With LAK on r2SCAN geometries, we obtain for an O atom (bonded to 2 In and 1 Ga; 2.83 Å from the defect) at an O vacancy holding one H (charge +1; as H on metal; the missing O was bonded to 3 In; nearest metals In at 1.9 Å, In at 2.1 Å, In at 2.1 Å, Zn at 3.2 Å and Zn at 3.4 Å) in amorphous InGaZnO4 of low density (4.75 g/cm³) (remark: such values missed their lab check; a learned potential made the glass) a ¹⁷O quadrupolar coupling constant C_Q of 2.70 MHz.